Computed values

Task: estimate the r2SCAN on r2SCAN+rVV10 geometries result for a surface O atom (bonded to 3 Cu, and to Si of the adsorbate; 0.1 Å above the adsorbate-free surface's top heavy atom) beside reacted SiH2I2 (split into H2ISi (on Cu and O) and I (on Cu)) on bare Cu2O(111) (coverage 0.81 per nm²) (remark: another termination may be more stable; the surface is metastable, as it has a lower form; includes a rearrangement of the slab; other products may be lower).
Answer: atoms-in-molecules (AIM) charge on O in the ground state -1.44 e and atoms-in-molecules (AIM) charge on O with the core vacancy present and its charge counted -0.91 e

Task: estimate the HSE result for the N-Ge pair (Nᵢ–Ge_Si) in diamond cubic Si (Fd3̄m) (total magnetization (μB): 1 for q = 0, 0 for q = -1, metastable minimum for q = -1) (remark: such values missed their lab check).
Answer: structural relaxation energy of the q = 0 state from the atomic positions of the q = -1 state 0.24 eV, SHR in charge state 0, from the geometry of charge state -1 12, 1D effective phonon energy ħΩ, charge 0, 0/-1 CCD 19 meV, structural relaxation energy of the q = -1 state from the atomic positions of the q = 0 state 0.16 eV, SHR in charge state -1, from the geometry of charge state 0 9.1 and 1D effective phonon energy ħΩ, charge -1, 0/-1 CCD 18 meV

Task: estimate the r2SCAN on HSE06 geometries result for Si on C's site next to interstitial O in 4H-SiC (P63mc) (4H polytype, charge -1, spin 1/2, on the hexagonal site of C, about Cs symmetry, nucleus: O with 4 Si at 1.82 to 1.90 Å, part of the defect, 1.82 Å from the atom with the most spin) (remark: this charge is never the stable one).
Answer: eQV_zz/h at the ¹⁷O nucleus -5.02 MHz and atomic spin population (Voronoi partitioning) 0.141 electrons

Q: What does HSE06 on r2SCAN geometries give for an O atom (bonded to 2 Ga and 1 Zn; 2.94 Å from the defect) at an O vacancy with one H 2.4 Å away (charge -1; as H on metal; the missing O was bonded to 1 Ga and 2 Zn; the metals nearest to the vacant site are Ga at 1.4 Å, Zn at 1.6 Å, Zn at 1.7 Å, Ga at 3.3 Å and Ga at 3.4 Å) in amorphous gallium zinc oxide with an atomic Ga:Zn ratio of 1:1 (remark: such values missed their lab check; a learned potential made the glass; metals trap two of the electrons; the sign means little, as η is near 1)?
A: The nuclear quadrupole coupling constant C_Q of ¹⁷O is -4.07 MHz.

Q: What does r2SCAN on PBEsol geometries give for randomly distributed substitutional W on Al sites in Al (Fm3̄m) (c = 12.0/100 per lattice site)?
A: The approximate relative contribution of aluminum to the PDOS at EF is 38 % and the approximate relative contribution of tungsten to the PDOS at EF is 62 %.

Q: What does HISS give for a normal Hf-O bond near the interface of a-HfO₂ on a WS₂ monolayer (2.2 Å into the amorphous HfO2 from interface 1, total charge 0, reaction: Hf-O + HF → Hf-F + H-O) (remark: one path at one site in one model; a doubtful saddle; no saddle lies above both ends; not checked against measurements)?
A: The activation energy of the reverse reaction is 1.41 eV.

Task: estimate the optB88-vdW//rev-vdW-DF2 result for Al(CH3)2Cl adsorbed on Al-terminated Al3Ti(110) precovered with 3.6 N(CH3)2 per nm² (1.4 nm² cell) (remark: the same calculation in rev-vdW-DF2 missed its lab check on clean surfaces; an adsorbed state may be short-lived).
Answer: chemisorption or physisorption energy (negative if bound) -0.71 eV

Q: What does HSE06 on r2SCAN+rVV10 geometries give for cation–anion codoped Pca2₁ Hf₀.₅Zr₀.₅O₂ (Ta on 12.5% of cation sites, N on 6.25% of anion sites) (stress-free cell, one SQS of composition Hf₁₄Zr₁₄Ta₄O₆₀N₄, uniform +P to -P reversal, polar ↔ spacer layers) (remark: not checked against measurements; may be too low, as this method's own top may lie elsewhere; another path to the same state is lower)?
A: The polarization reversal barrier is 57.2 meV per formula unit.